Computed values

gaseous GeF3(NH2), name: aminotrifluorogermane / binary-encounter-Bethe (BEB) theory on G0W0 levels//ωB97X-D3(BJ) (remark: not checked against measurements) / electron-impact ionization rate coefficient (Maxwellian electrons, kT = 2 eV): 4.2e-17 m³/s / electron-impact ionization rate coefficient (Maxwellian electrons, kT = 3 eV): 5.5e-16 m³/s / electron-impact ionization rate coefficient (Maxwellian electrons, kT = 5 eV): 5.4e-15 m³/s / electron-impact ionization rate coefficient (Maxwellian electrons, kT = 10 eV): 3.9e-14 m³/s
gaseous MoCl3, name: molybdenum trichloride / binary-encounter-Bethe (BEB) theory on G0W0 levels//ωB97X-D3(BJ) (remark: not checked against measurements) / electron-impact ionization rate coefficient (Maxwellian electrons, kT = 2 eV): 3.7e-16 m³/s / electron-impact ionization rate coefficient (Maxwellian electrons, kT = 3 eV): 3.2e-15 m³/s / electron-impact ionization rate coefficient (Maxwellian electrons, kT = 5 eV): 2.2e-14 m³/s / electron-impact ionization rate coefficient (Maxwellian electrons, kT = 10 eV): 1.1e-13 m³/s
gaseous Nb(iPr)F4, name: tetrafluoro(isopropyl)niobium / binary-encounter-Bethe (BEB) theory on G0W0 levels//ωB97X-D3(BJ) (remark: not checked against measurements) / electron-impact ionization rate coefficient (Maxwellian electrons, kT = 2 eV): 1.5e-16 m³/s / electron-impact ionization rate coefficient (Maxwellian electrons, kT = 3 eV): 1.6e-15 m³/s / electron-impact ionization rate coefficient (Maxwellian electrons, kT = 5 eV): 1.4e-14 m³/s / electron-impact ionization rate coefficient (Maxwellian electrons, kT = 10 eV): 9e-14 m³/s
gaseous NiH(dmamp), name: (1-dimethylamino-2-methyl-2-propoxo)hydridonickel / binary-encounter-Bethe (BEB) theory on G0W0 levels//ωB97X-D3(BJ) (remark: not checked against measurements) / electron-impact ionization rate coefficient (Maxwellian electrons, kT = 2 eV): 5.6e-16 m³/s / electron-impact ionization rate coefficient (Maxwellian electrons, kT = 3 eV): 4.3e-15 m³/s / electron-impact ionization rate coefficient (Maxwellian electrons, kT = 5 eV): 2.8e-14 m³/s / electron-impact ionization rate coefficient (Maxwellian electrons, kT = 10 eV): 1.5e-13 m³/s
gaseous MoF(NH2), name: amidofluoromolybdenum / binary-encounter-Bethe (BEB) theory on G0W0 levels//ωB97X-D3(BJ) (remark: not checked against measurements) / electron-impact ionization rate coefficient (Maxwellian electrons, kT = 2 eV): 5.5e-16 m³/s / electron-impact ionization rate coefficient (Maxwellian electrons, kT = 3 eV): 3.4e-15 m³/s / electron-impact ionization rate coefficient (Maxwellian electrons, kT = 5 eV): 1.8e-14 m³/s / electron-impact ionization rate coefficient (Maxwellian electrons, kT = 10 eV): 7.7e-14 m³/s
gaseous Se(NMe2)(OH), name: (dimethylamido)(hydroxo)selenium / binary-encounter-Bethe (BEB) theory on G0W0 levels//ωB97X-D3(BJ) (remark: not checked against measurements) / electron-impact ionization rate coefficient (Maxwellian electrons, kT = 2 eV): 5.4e-16 m³/s / electron-impact ionization rate coefficient (Maxwellian electrons, kT = 3 eV): 3.7e-15 m³/s / electron-impact ionization rate coefficient (Maxwellian electrons, kT = 5 eV): 2.2e-14 m³/s / electron-impact ionization rate coefficient (Maxwellian electrons, kT = 10 eV): 1e-13 m³/s
gaseous SnCl3(OEt), name: trichloro(ethoxo)tin / binary-encounter-Bethe (BEB) theory on Hartree-Fock orbitals with an ωB97M-V threshold (remark: not checked against measurements) / electron-impact ionization rate coefficient (Maxwellian electrons, kT = 2 eV): 2e-16 m³/s / electron-impact ionization rate coefficient (Maxwellian electrons, kT = 3 eV): 2.3e-15 m³/s
gaseous IrH(PF3), name: hydrido(trifluorophosphine)iridium / binary-encounter-Bethe (BEB) theory on G0W0 levels//ωB97X-D3(BJ) (remark: not checked against measurements) / electron-impact ionization rate coefficient (Maxwellian electrons, kT = 2 eV): 8.4e-16 m³/s / electron-impact ionization rate coefficient (Maxwellian electrons, kT = 3 eV): 4.9e-15 m³/s / electron-impact ionization rate coefficient (Maxwellian electrons, kT = 5 eV): 2.4e-14 m³/s / electron-impact ionization rate coefficient (Maxwellian electrons, kT = 10 eV): 1.1e-13 m³/s
gaseous V(vinyl)4, name: tetravinylvanadium / binary-encounter-Bethe (BEB) theory on Hartree-Fock orbitals with an ωB97M-V threshold (remark: not checked against measurements) / electron-impact ionization rate coefficient (Maxwellian electrons, kT = 2 eV): 7.6e-16 m³/s / electron-impact ionization rate coefficient (Maxwellian electrons, kT = 3 eV): 5.6e-15 m³/s / electron-impact ionization rate coefficient (Maxwellian electrons, kT = 5 eV): 3.4e-14 m³/s / electron-impact ionization rate coefficient (Maxwellian electrons, kT = 10 eV): 1.7e-13 m³/s
gaseous SeBr4, name: selenium tetrabromide / binary-encounter-Bethe (BEB) theory on G0W0 levels//ωB97X-D3(BJ) (remark: not checked against measurements) / electron-impact ionization rate coefficient (Maxwellian electrons, kT = 2 eV): 9.1e-16 m³/s / electron-impact ionization rate coefficient (Maxwellian electrons, kT = 3 eV): 6.9e-15 m³/s / electron-impact ionization rate coefficient (Maxwellian electrons, kT = 5 eV): 4.1e-14 m³/s / electron-impact ionization rate coefficient (Maxwellian electrons, kT = 10 eV): 1.8e-13 m³/s
gaseous AlCl(OSiMe3), name: chloro(trimethylsiloxo)aluminium / binary-encounter-Bethe (BEB) theory on G0W0 levels//ωB97X-D3(BJ) (remark: not checked against measurements) / electron-impact ionization rate coefficient (Maxwellian electrons, kT = 2 eV): 5.1e-16 m³/s / electron-impact ionization rate coefficient (Maxwellian electrons, kT = 3 eV): 4.3e-15 m³/s / electron-impact ionization rate coefficient (Maxwellian electrons, kT = 5 eV): 2.8e-14 m³/s / electron-impact ionization rate coefficient (Maxwellian electrons, kT = 10 eV): 1.5e-13 m³/s
gaseous Pt(MeCp)HMe2, name: hydridodimethyl(methylcyclopentadienyl)platinum / binary-encounter-Bethe (BEB) theory on Hartree-Fock orbitals with an ωB97M-V threshold (remark: not checked against measurements) / electron-impact ionization rate coefficient (Maxwellian electrons, kT = 2 eV): 1e-15 m³/s / electron-impact ionization rate coefficient (Maxwellian electrons, kT = 3 eV): 6.5e-15 m³/s / electron-impact ionization rate coefficient (Maxwellian electrons, kT = 5 eV): 3.7e-14 m³/s / electron-impact ionization rate coefficient (Maxwellian electrons, kT = 10 eV): 1.8e-13 m³/s
gaseous GaH3(thf), name: trihydrido(tetrahydrofuran)gallium / binary-encounter-Bethe (BEB) theory on G0W0 levels//ωB97X-D3(BJ) (remark: not checked against measurements) / electron-impact ionization rate coefficient (Maxwellian electrons, kT = 2 eV): 3.6e-16 m³/s / electron-impact ionization rate coefficient (Maxwellian electrons, kT = 3 eV): 3e-15 m³/s / electron-impact ionization rate coefficient (Maxwellian electrons, kT = 5 eV): 2.1e-14 m³/s / electron-impact ionization rate coefficient (Maxwellian electrons, kT = 10 eV): 1.1e-13 m³/s
gaseous WOCl4(SMe2), name: tetrachloro(dimethyl sulfide)oxotungsten / binary-encounter-Bethe (BEB) theory on G0W0 levels//ωB97X-D3(BJ) (remark: not checked against measurements) / electron-impact ionization rate coefficient (Maxwellian electrons, kT = 2 eV): 6e-16 m³/s / electron-impact ionization rate coefficient (Maxwellian electrons, kT = 3 eV): 5.5e-15 m³/s / electron-impact ionization rate coefficient (Maxwellian electrons, kT = 5 eV): 3.9e-14 m³/s / electron-impact ionization rate coefficient (Maxwellian electrons, kT = 10 eV): 2.1e-13 m³/s
gaseous InCl2(NC4H8), name: dichloro(pyrrolidino)indium / binary-encounter-Bethe (BEB) theory on G0W0 levels//ωB97X-D3(BJ) (remark: not checked against measurements) / electron-impact ionization rate coefficient (Maxwellian electrons, kT = 2 eV): 5.5e-16 m³/s / electron-impact ionization rate coefficient (Maxwellian electrons, kT = 3 eV): 4.7e-15 m³/s / electron-impact ionization rate coefficient (Maxwellian electrons, kT = 5 eV): 3.1e-14 m³/s / electron-impact ionization rate coefficient (Maxwellian electrons, kT = 10 eV): 1.6e-13 m³/s
gaseous OsH3, name: osmium trihydride / binary-encounter-Bethe (BEB) theory on G0W0 levels//ωB97X-D3(BJ) (remark: not checked against measurements) / electron-impact ionization rate coefficient (Maxwellian electrons, kT = 2 eV): 5.9e-16 m³/s / electron-impact ionization rate coefficient (Maxwellian electrons, kT = 3 eV): 3.7e-15 m³/s / electron-impact ionization rate coefficient (Maxwellian electrons, kT = 5 eV): 1.9e-14 m³/s / electron-impact ionization rate coefficient (Maxwellian electrons, kT = 10 eV): 8e-14 m³/s
gaseous AsH(NEt2)2, name: bis(diethylamino)arsine / binary-encounter-Bethe (BEB) theory on G0W0 levels//ωB97X-D3(BJ) (remark: not checked against measurements) / electron-impact ionization rate coefficient (Maxwellian electrons, kT = 2 eV): 1.1e-15 m³/s / electron-impact ionization rate coefficient (Maxwellian electrons, kT = 3 eV): 7.9e-15 m³/s / electron-impact ionization rate coefficient (Maxwellian electrons, kT = 5 eV): 4.8e-14 m³/s / electron-impact ionization rate coefficient (Maxwellian electrons, kT = 10 eV): 2.4e-13 m³/s
gaseous GeCl3(OSiH3), name: trichloro(siloxy)germane / binary-encounter-Bethe (BEB) theory on G0W0 levels//ωB97X-D3(BJ) (remark: not checked against measurements) / electron-impact ionization rate coefficient (Maxwellian electrons, kT = 2 eV): 2.3e-16 m³/s / electron-impact ionization rate coefficient (Maxwellian electrons, kT = 3 eV): 2.6e-15 m³/s / electron-impact ionization rate coefficient (Maxwellian electrons, kT = 5 eV): 2.1e-14 m³/s / electron-impact ionization rate coefficient (Maxwellian electrons, kT = 10 eV): 1.2e-13 m³/s
gaseous MgH(OiPr), name: hydrido(isopropoxo)magnesium / binary-encounter-Bethe (BEB) theory on Hartree-Fock orbitals with an ωB97M-V threshold (remark: not checked against measurements) / electron-impact ionization rate coefficient (Maxwellian electrons, kT = 2 eV): 3.4e-16 m³/s / electron-impact ionization rate coefficient (Maxwellian electrons, kT = 3 eV): 2.7e-15 m³/s
gaseous PtHMe(cod), name: (1,5-cyclooctadiene)hydrido(methyl)platinum / binary-encounter-Bethe (BEB) theory on Hartree-Fock orbitals with an ωB97M-V threshold (remark: not checked against measurements) / electron-impact ionization rate coefficient (Maxwellian electrons, kT = 2 eV): 9.2e-16 m³/s / electron-impact ionization rate coefficient (Maxwellian electrons, kT = 3 eV): 6.4e-15 m³/s / electron-impact ionization rate coefficient (Maxwellian electrons, kT = 5 eV): 3.9e-14 m³/s / electron-impact ionization rate coefficient (Maxwellian electrons, kT = 10 eV): 2e-13 m³/s
gaseous SnCl4(NH3), name: amminetetrachlorotin / binary-encounter-Bethe (BEB) theory on G0W0 levels//ωB97X-D3(BJ) (remark: not checked against measurements) / electron-impact ionization rate coefficient (Maxwellian electrons, kT = 2 eV): 3.9e-16 m³/s / electron-impact ionization rate coefficient (Maxwellian electrons, kT = 3 eV): 3.8e-15 m³/s / electron-impact ionization rate coefficient (Maxwellian electrons, kT = 5 eV): 2.7e-14 m³/s / electron-impact ionization rate coefficient (Maxwellian electrons, kT = 10 eV): 1.5e-13 m³/s
gaseous S(NMe2)2, name: bis(dimethylamido)sulfur / binary-encounter-Bethe (BEB) theory on Hartree-Fock orbitals with an ωB97M-V threshold (remark: not checked against measurements) / electron-impact ionization rate coefficient (Maxwellian electrons, kT = 2 eV): 6.4e-16 m³/s / electron-impact ionization rate coefficient (Maxwellian electrons, kT = 3 eV): 4.3e-15 m³/s / electron-impact ionization rate coefficient (Maxwellian electrons, kT = 5 eV): 2.5e-14 m³/s / electron-impact ionization rate coefficient (Maxwellian electrons, kT = 10 eV): 1.3e-13 m³/s
gaseous Co(CO)2(NO)(OH2), name: aquadicarbonyl(nitrosyl)cobalt / binary-encounter-Bethe (BEB) theory on Hartree-Fock orbitals with an ωB97M-V threshold (remark: not checked against measurements; its ionization threshold is unsure; Hartree-Fock's electronic state differs from DFT's, so it's rougher; spin-contaminated) / electron-impact ionization rate coefficient (Maxwellian electrons, kT = 2 eV): 4.3e-16 m³/s / electron-impact ionization rate coefficient (Maxwellian electrons, kT = 3 eV): 2.5e-15 m³/s / electron-impact ionization rate coefficient (Maxwellian electrons, kT = 5 eV): 1.3e-14 m³/s
gaseous TiCl(OH)2, name: chlorodihydroxotitanium / binary-encounter-Bethe (BEB) theory on G0W0 levels//ωB97X-D3(BJ) (remark: not checked against measurements) / electron-impact ionization rate coefficient (Maxwellian electrons, kT = 2 eV): 2.7e-16 m³/s / electron-impact ionization rate coefficient (Maxwellian electrons, kT = 3 eV): 2.3e-15 m³/s / electron-impact ionization rate coefficient (Maxwellian electrons, kT = 5 eV): 1.5e-14 m³/s / electron-impact ionization rate coefficient (Maxwellian electrons, kT = 10 eV): 7.8e-14 m³/s
gaseous ZnMe(OiPr), name: isopropoxo(methyl)zinc / binary-encounter-Bethe (BEB) theory on G0W0 levels//ωB97X-D3(BJ) (remark: not checked against measurements) / electron-impact ionization rate coefficient (Maxwellian electrons, kT = 2 eV): 3.3e-16 m³/s / electron-impact ionization rate coefficient (Maxwellian electrons, kT = 3 eV): 2.8e-15 m³/s / electron-impact ionization rate coefficient (Maxwellian electrons, kT = 5 eV): 1.9e-14 m³/s / electron-impact ionization rate coefficient (Maxwellian electrons, kT = 10 eV): 1.1e-13 m³/s
gaseous GeCl3(SMe), name: trichloro(methanethiolato)germane / binary-encounter-Bethe (BEB) theory on G0W0 levels//ωB97X-D3(BJ) (remark: not checked against measurements) / electron-impact ionization rate coefficient (Maxwellian electrons, kT = 2 eV): 4e-16 m³/s / electron-impact ionization rate coefficient (Maxwellian electrons, kT = 3 eV): 3.7e-15 m³/s / electron-impact ionization rate coefficient (Maxwellian electrons, kT = 5 eV): 2.6e-14 m³/s / electron-impact ionization rate coefficient (Maxwellian electrons, kT = 10 eV): 1.4e-13 m³/s
gaseous SiF2(NiPr2), name: (diisopropylamido)difluorosilicon / binary-encounter-Bethe (BEB) theory on G0W0 levels//ωB97X-D3(BJ) (remark: not checked against measurements) / electron-impact ionization rate coefficient (Maxwellian electrons, kT = 2 eV): 4.7e-16 m³/s / electron-impact ionization rate coefficient (Maxwellian electrons, kT = 3 eV): 3.8e-15 m³/s / electron-impact ionization rate coefficient (Maxwellian electrons, kT = 5 eV): 2.7e-14 m³/s / electron-impact ionization rate coefficient (Maxwellian electrons, kT = 10 eV): 1.5e-13 m³/s
gaseous SeF, name: selenium monofluoride / binary-encounter-Bethe (BEB) theory on G0W0 levels//ωB97X-D3(BJ) (remark: not checked against measurements) / electron-impact ionization rate coefficient (Maxwellian electrons, kT = 2 eV): 1.7e-16 m³/s / electron-impact ionization rate coefficient (Maxwellian electrons, kT = 3 eV): 1.3e-15 m³/s / electron-impact ionization rate coefficient (Maxwellian electrons, kT = 5 eV): 7.5e-15 m³/s / electron-impact ionization rate coefficient (Maxwellian electrons, kT = 10 eV): 3.7e-14 m³/s
gaseous IrHCl2, name: dichlorohydridoiridium / binary-encounter-Bethe (BEB) theory on G0W0 levels//ωB97X-D3(BJ) (remark: not checked against measurements) / electron-impact ionization rate coefficient (Maxwellian electrons, kT = 2 eV): 3.5e-16 m³/s / electron-impact ionization rate coefficient (Maxwellian electrons, kT = 3 eV): 3e-15 m³/s / electron-impact ionization rate coefficient (Maxwellian electrons, kT = 5 eV): 2e-14 m³/s / electron-impact ionization rate coefficient (Maxwellian electrons, kT = 10 eV): 1e-13 m³/s
gaseous Ti(NMe2)2(OH)2, name: bis(dimethylamido)dihydroxotitanium / binary-encounter-Bethe (BEB) theory on G0W0 levels//ωB97X-D3(BJ) (remark: not checked against measurements) / electron-impact ionization rate coefficient (Maxwellian electrons, kT = 2 eV): 8.2e-16 m³/s / electron-impact ionization rate coefficient (Maxwellian electrons, kT = 3 eV): 5.8e-15 m³/s / electron-impact ionization rate coefficient (Maxwellian electrons, kT = 5 eV): 3.5e-14 m³/s / electron-impact ionization rate coefficient (Maxwellian electrons, kT = 10 eV): 1.8e-13 m³/s
gaseous SiH3(Me-amd), name: (N,N'-dimethylacetamidinato)silane / binary-encounter-Bethe (BEB) theory on G0W0 levels//ωB97X-D3(BJ) (remark: not checked against measurements) / electron-impact ionization rate coefficient (Maxwellian electrons, kT = 2 eV): 5.8e-16 m³/s / electron-impact ionization rate coefficient (Maxwellian electrons, kT = 3 eV): 4.3e-15 m³/s / electron-impact ionization rate coefficient (Maxwellian electrons, kT = 5 eV): 2.7e-14 m³/s / electron-impact ionization rate coefficient (Maxwellian electrons, kT = 10 eV): 1.4e-13 m³/s
gaseous CoFCl(tmeda), name: chlorofluoro(tetramethylethylenediamine)cobalt / binary-encounter-Bethe (BEB) theory on Hartree-Fock orbitals with an ωB97M-V threshold (remark: not checked against measurements) / electron-impact ionization rate coefficient (Maxwellian electrons, kT = 2 eV): 3.9e-16 m³/s / electron-impact ionization rate coefficient (Maxwellian electrons, kT = 3 eV): 3.4e-15 m³/s / electron-impact ionization rate coefficient (Maxwellian electrons, kT = 5 eV): 2.5e-14 m³/s / electron-impact ionization rate coefficient (Maxwellian electrons, kT = 10 eV): 1.5e-13 m³/s